Calculations on V_N defect in the interface region of SiO2 on GaN(1-100) (1.8 Å into the GaN from interface 2, site bonded to 4 Ga) with r2SCAN (remark: one site in one model; one charge is only metastable; the same calculation in HSE06 missed its lab check) yield a thermodynamic charge transition level ε(0/-1) referenced to the GaN valence band maximum of 2.56 eV. With r2SCAN, we obtain for interstitial H near the interface of Al2O3 on GaN(0001) (3.5 Å into the GaN from interface 2, the N face, (000-1), of GaN against Al2O3, bonded to 1 N at charge +1, bonded to 3 Ga at charge -1) (remark: one site in one model; one charge is only metastable; its depth differs with its charge; the same calculation in HSE06 missed its lab check) a thermodynamic charge transition level ε(+1/-1) referenced to the GaN valence band maximum of 2.39 eV.